rock-salt NbC (space group Fm-3m), +5.4% shear strain between [110] and [001] by MEAM (force field) → energy relative to the unstrained cell 18.41 meV/atom, shear stress 9.080 GPa
Sr2TaNbF14 (space group Pm) by r²SCAN → mean distance from Ta to its 7 nearest neighbours 1.960 Å, mean distance from Nb to its 7 nearest neighbours 1.960 Å
ScB3N4 (space group Pm) by sX-LDA → calculated band gap 1.66 eV
AuAg2TeSe3Br (space group Cm) by r²SCAN → mean distance from Ag to its 4 nearest neighbours 2.680 Å, mean distance from Au to its 4 nearest neighbours 2.673 Å